Sn3SiGe4 [#38], -0.5% isotropic strain within the (100) plane by optB88-vdW => DOS within ~0.2 eV of EF 0.080 states/eV per atom
rock-salt caesium fluoride, +0.75% isotropic strain within the (001) plane by vdW-DF2 => strain energy 0.761 meV atom⁻¹, average in-plane stress (tensile positive) 0.541 GPa
intermetallic YLaPdCu [#216] by r2SCAN+D3(BJ)-ATM => volume per atom 23 Å³/atom
TiSnS2Se2 [#6], under 6 GPa pressure by HSE06+D3(BJ) => DOS within ~0.2 eV of EF 0.093 states/eV per atom
TlSbF4 [C2], +2% biaxial strain in the (001) plane, other dimensions held by MACE-MPA-0 (machine-learned potential) => lowest optical phonon frequency at Γ (imaginary shown as negative) 32.51 cm^-1
intermetallic MgCdSc8Zr2 [#139], +1.6% isotropic strain within the (110) plane by DFT-PBEsol => calculated energy band gap 0.0 eV
BaBeGeO4 [#8] by HLE17 => calculated energy band gap 5.3 eV
ScSbSe3 [P21/m] by DFT-PBEsol => mean Sb–neighbor distance (6 nearest neighbors) 2.890 Å
Cd3HgZnSTe4 [Cm] by DFT (r2SCAN) => volume per atom 32 Å³/atom
Al4InP3Se3 [#25], in the Al4GaP3Se3 lattice by DFT (r2SCAN) => static dielectric constant 9
CaSnF6 [P312], at 4 GPa by DFT-PBEsol => volume per atom 14 Å³/atom
Sn3S5Te [#8], in the W3S5Te lattice by r2SCAN+D3(BJ) => calculated energy band gap 0.0 eV
TlLaSTe [#160] by PET-MAD-S 1.6 (machine-learned potential) => volume per atom 34 Å³/atom
Al2Si2S3O3 [#1] by r2SCAN+D3(BJ)-ATM => mean clamped-ion dielectric constant 4.881, static refractive index n(0) averaged over directions 2.209
Sr2AlAsO6 [#225] by hybrid DFT (HSE06) => E_f -2.5 eV atom⁻¹
Hf3SeS [Cmcm] by DFT (r2SCAN) => crystallographic density Dx 10.35 g/cm3, mean NN distance 2.649 Å, a 4.951 Å, unit-cell parameter b 16.91 Å, c lattice constant 4.956 Å, mean distance between the Hf site and its first-shell neighbors 2.864 Å